Computed values

| compound | system | functional | remark | ground-state partial charge on C from Bader analysis [e] | net Bader charge of the core-ionized carbon atom, core-hole charge included [e] | Bader electron gain ΔN of the adsorbate in response to core ionization (overestimates the transferred charge) |
|---|---|---|---|---|---|---|
| pristine monoclinic HfO2(001) | C atom (bonded to 3 H and Si, and to Hf of the surface) of intact adsorbed SiMe3(NHSiMe3), coverage 0.95 per nm² | r²SCAN on r²SCAN+rVV10 geometries | the surface is metastable, as it has a lower form; at best metastable, as a reacted form is lower; a bond of the surface opens | -0.83 | -1.46 | 0.14 |